Simulation summary

Within a collision-limit estimate on r2SCAN-D4//PBE0-D3(BJ), the gas-phase reaction SEt2 → SEt + Et (remark: not checked against measurements) is found to have a log10 of an upper bound on the high-pressure rate constant in s⁻¹ (200 °C) of -10.1, a log10 of an upper bound on the high-pressure rate constant in s⁻¹ (300 °C) of -4.8 and a log10 of an upper bound on the high-pressure rate constant in s⁻¹ (400 °C) of -1.1.
Within a collision-limit estimate on ωB97M-V//PBE0-D3(BJ), the gas-phase reaction RuI4 → RuI3 + I (remark: not checked against measurements; unsure, as CCSD(T) disagrees) is found to have a log10 of an upper bound on the high-pressure rate constant in s⁻¹ (200 °C) of 3.0, a log10 of an upper bound on the high-pressure rate constant in s⁻¹ (300 °C) of 5.7 and a log10 of an upper bound on the high-pressure rate constant in s⁻¹ (400 °C) of 7.6.
Within a collision-limit estimate on CCSD(T)//PBE0-D3(BJ), the gas-phase reaction InMe2(SH) → InMe2 + SH (remark: not checked against measurements) is found to have a log10 of an upper bound on the high-pressure rate constant in s⁻¹ (200 °C) of -19.1, a log10 of an upper bound on the high-pressure rate constant in s⁻¹ (300 °C) of -12.8 and a log10 of an upper bound on the high-pressure rate constant in s⁻¹ (400 °C) of -8.3.
Within a collision-limit estimate on ωB97M(2)//PBE0-D3(BJ), the gas-phase reaction Sb(OEt)3 → Sb(OEt)2 + OEt (remark: not checked against measurements) is found to have a log10 of an upper bound on the high-pressure rate constant in s⁻¹ (200 °C) of -16.3, a log10 of an upper bound on the high-pressure rate constant in s⁻¹ (300 °C) of -9.9 and a log10 of an upper bound on the high-pressure rate constant in s⁻¹ (400 °C) of -5.5.
Within a collision-limit estimate on r2SCAN-D4//PBE0-D3(BJ), the gas-phase reaction PbBr → Pb + Br (remark: not checked against measurements; spin-orbit coupling is treated only roughly) is found to have a log10 of an upper bound on the high-pressure rate constant in s⁻¹ (200 °C) of -16.1, a log10 of an upper bound on the high-pressure rate constant in s⁻¹ (300 °C) of -10.9 and a log10 of an upper bound on the high-pressure rate constant in s⁻¹ (400 °C) of -7.3.
Within a collision-limit estimate on ωB97M-V//PBE0-D3(BJ), the gas-phase reaction SiF3I → SiF3 + I (remark: not checked against measurements) is found to have a log10 of an upper bound on the high-pressure rate constant in s⁻¹ (200 °C) of -19.1, a log10 of an upper bound on the high-pressure rate constant in s⁻¹ (300 °C) of -12.9 and a log10 of an upper bound on the high-pressure rate constant in s⁻¹ (400 °C) of -8.5.
Within a collision-limit estimate on ωB97M-V//PBE0-D3(BJ), the gas-phase reaction MoF5(OMe) → MoF5 + OMe (remark: not checked against measurements; unsure, as CCSD(T) disagrees) is found to have a log10 of an upper bound on the high-pressure rate constant in s⁻¹ (200 °C) of -7.2, a log10 of an upper bound on the high-pressure rate constant in s⁻¹ (300 °C) of -2.6 and a log10 of an upper bound on the high-pressure rate constant in s⁻¹ (400 °C) of 0.6.
the gas-phase reaction BCl2(OSiH3) → BCl2 + OSiH3 was studied in a collision-limit estimate on PBE0-D3(BJ) (remark: not checked against measurements), where its log10 of an upper bound on the high-pressure rate constant in s⁻¹ (200 °C) equals -47.4, its log10 of an upper bound on the high-pressure rate constant in s⁻¹ (300 °C) equals -35.8 and its log10 of an upper bound on the high-pressure rate constant in s⁻¹ (400 °C) equals -27.7.
the gas-phase reaction BH2(OEt) → BH2 + OEt was studied in a collision-limit estimate on ωB97M-V//PBE0-D3(BJ) (remark: not checked against measurements), where its log10 of an upper bound on the high-pressure rate constant in s⁻¹ (200 °C) equals -45.7, its log10 of an upper bound on the high-pressure rate constant in s⁻¹ (300 °C) equals -34.4 and its log10 of an upper bound on the high-pressure rate constant in s⁻¹ (400 °C) equals -26.4.
Within a collision-limit estimate on ωB97M(2)//PBE0-D3(BJ), the gas-phase reaction Cu(dmap) → Cu + dmap (dmap: 1-dimethylamino-2-propoxo) (remark: not checked against measurements) is found to have a log10 of an upper bound on the high-pressure rate constant in s⁻¹ (200 °C) of -18.7, a log10 of an upper bound on the high-pressure rate constant in s⁻¹ (300 °C) of -12.4 and a log10 of an upper bound on the high-pressure rate constant in s⁻¹ (400 °C) of -8.1.
Within a collision-limit estimate on r2SCAN-D4//PBE0-D3(BJ), the gas-phase reaction Zr(nBu)Cl3 → ZrCl3 + nBu (remark: not checked against measurements) is found to have a log10 of an upper bound on the high-pressure rate constant in s⁻¹ (200 °C) of -9.7, a log10 of an upper bound on the high-pressure rate constant in s⁻¹ (300 °C) of -4.6 and a log10 of an upper bound on the high-pressure rate constant in s⁻¹ (400 °C) of -1.0.
Within a collision-limit estimate on PBE0-D3(BJ), the gas-phase reaction ReCp(CO)2(PF3) → ReCp(CO)(PF3) + CO (remark: not checked against measurements) is found to have a log10 of an upper bound on the high-pressure rate constant in s⁻¹ (200 °C) of -16.3, a log10 of an upper bound on the high-pressure rate constant in s⁻¹ (300 °C) of -10.3 and a log10 of an upper bound on the high-pressure rate constant in s⁻¹ (400 °C) of -6.1.
Within a collision-limit estimate on PBE0-D3(BJ), the gas-phase reaction Ga(CH2SiMe3)Cl2 → GaCl2 + CH2SiMe3 (remark: not checked against measurements) is found to have a log10 of an upper bound on the high-pressure rate constant in s⁻¹ (200 °C) of -14.9, a log10 of an upper bound on the high-pressure rate constant in s⁻¹ (300 °C) of -8.8 and a log10 of an upper bound on the high-pressure rate constant in s⁻¹ (400 °C) of -4.6.
the gas-phase reaction Ta(NEt2)5 → Ta(NEt2)4 + NEt2 was studied in a collision-limit estimate on PBE0-D3(BJ) (remark: not checked against measurements), where its log10 of an upper bound on the high-pressure rate constant in s⁻¹ (200 °C) equals -3.8, its log10 of an upper bound on the high-pressure rate constant in s⁻¹ (300 °C) equals 0.6 and its log10 of an upper bound on the high-pressure rate constant in s⁻¹ (400 °C) equals 3.7.
Within a collision-limit estimate on ωB97M-V//PBE0-D3(BJ), the gas-phase reaction [NbCl5]2 → 2 NbCl5 (remark: not checked against measurements) is found to have a log10 of an upper bound on the high-pressure rate constant in s⁻¹ (200 °C) of 12.8.
Within a collision-limit estimate on r2SCAN-D4//PBE0-D3(BJ), the gas-phase reaction SbCl2(NEt2) → SbCl2 + NEt2 (remark: not checked against measurements) is found to have a log10 of an upper bound on the high-pressure rate constant in s⁻¹ (200 °C) of -3.9, a log10 of an upper bound on the high-pressure rate constant in s⁻¹ (300 °C) of 0.2 and a log10 of an upper bound on the high-pressure rate constant in s⁻¹ (400 °C) of 3.0.
Within a collision-limit estimate on CCSD(T)//PBE0-D3(BJ), the gas-phase reaction GeMe3Cl → GeMe3 + Cl (remark: not checked against measurements) is found to have a log10 of an upper bound on the high-pressure rate constant in s⁻¹ (200 °C) of -30.8, a log10 of an upper bound on the high-pressure rate constant in s⁻¹ (300 °C) of -22.5 and a log10 of an upper bound on the high-pressure rate constant in s⁻¹ (400 °C) of -16.6.
Within a collision-limit estimate on r2SCAN-D4//PBE0-D3(BJ), the gas-phase reaction Ru(dmpd)2 → Ru(dmpd) + dmpd (dmpd: 2,4-dimethylpentadienyl) (remark: not checked against measurements) is found to have a log10 of an upper bound on the high-pressure rate constant in s⁻¹ (200 °C) of -26.4, a log10 of an upper bound on the high-pressure rate constant in s⁻¹ (300 °C) of -17.9 and a log10 of an upper bound on the high-pressure rate constant in s⁻¹ (400 °C) of -11.9.
the gas-phase reaction SeH2 → SeH + H was studied in a collision-limit estimate on CCSD(T)//PBE0-D3(BJ) (remark: not checked against measurements), where its log10 of an upper bound on the high-pressure rate constant in s⁻¹ (200 °C) equals -20.3, its log10 of an upper bound on the high-pressure rate constant in s⁻¹ (300 °C) equals -14.0 and its log10 of an upper bound on the high-pressure rate constant in s⁻¹ (400 °C) equals -9.5.
Within a collision-limit estimate on CCSD(T)//PBE0-D3(BJ), the gas-phase reaction Ti(OMe)4(py) → Ti(OMe)4 + pyridine (py: pyridine) (remark: not checked against measurements) is found to have a log10 of an upper bound on the high-pressure rate constant in s⁻¹ (200 °C) of 12.2.
Within a collision-limit estimate on ωB97M-V//PBE0-D3(BJ), the gas-phase reaction GaCl3(PMe3) → GaCl3 + PMe3 (remark: not checked against measurements) is found to have a log10 of an upper bound on the high-pressure rate constant in s⁻¹ (200 °C) of 2.2, a log10 of an upper bound on the high-pressure rate constant in s⁻¹ (300 °C) of 5.0 and a log10 of an upper bound on the high-pressure rate constant in s⁻¹ (400 °C) of 7.0.
Within a collision-limit estimate on CCSD(T)//PBE0-D3(BJ), the gas-phase reaction HfCp(OEt)3 → HfCp(OEt)2 + OEt (remark: not checked against measurements) is found to have a log10 of an upper bound on the high-pressure rate constant in s⁻¹ (200 °C) of -32.7, a log10 of an upper bound on the high-pressure rate constant in s⁻¹ (300 °C) of -23.4 and a log10 of an upper bound on the high-pressure rate constant in s⁻¹ (400 °C) of -16.9.
Within a collision-limit estimate on CCSD(T)//PBE0-D3(BJ), the gas-phase reaction ScCl3(NMe3) → ScCl3 + NMe3 (remark: not checked against measurements) is found to have a log10 of an upper bound on the high-pressure rate constant in s⁻¹ (200 °C) of -2.7, a log10 of an upper bound on the high-pressure rate constant in s⁻¹ (300 °C) of 1.0 and a log10 of an upper bound on the high-pressure rate constant in s⁻¹ (400 °C) of 3.5.
the gas-phase reaction Hf(NH2)(OMe)3 → Hf(OMe)3 + NH2 was studied in a collision-limit estimate on CCSD(T)//PBE0-D3(BJ) (remark: not checked against measurements), where its log10 of an upper bound on the high-pressure rate constant in s⁻¹ (200 °C) equals -28.0, its log10 of an upper bound on the high-pressure rate constant in s⁻¹ (300 °C) equals -19.8 and its log10 of an upper bound on the high-pressure rate constant in s⁻¹ (400 °C) equals -14.0.